With transition-state theory on rev-vdW-DF2//r²SCAN+rVV10, we obtain for the reaction O-H* + Hf(NMe2)4 → O-Hf(NMe2)3* + HNMe2 (Hf(NMe2)4 = tetrakis(dimethylamido)hafnium) on methylated amorphous SiO2 (a model of SiOCH), with 2.8 Si-CH3 and 1.4 OH per nm² (1.45 nm² cell, gas at 10 Pa) (remark: not checked against measurements; an upper limit; one patch of a glass that a learned potential made; the slab may have a lower form) an Arrhenius activation energy of the gaseous product's desorption step, 250 °C of 0.59 eV and a log10 of the desorption rate constant of the gaseous product in s⁻¹ at 250 °C of 12.1.